Calculated properties

crystal & symmetry & method & electrons per atom (filled shells, O 2p) & band centre from the valence band top (filled shells, O 2p) [eV] \\
\hline
MgNiMoO(PO4)2 & Pnma & r2SCAN+U & 5.1 & -4.71 \\